formula & space group & method & K_0 [GPa] \\
\hline
Ti4Pt4Si3Ge & P-43m & PET-OMAD-S (machine-learned potential) & 170 \\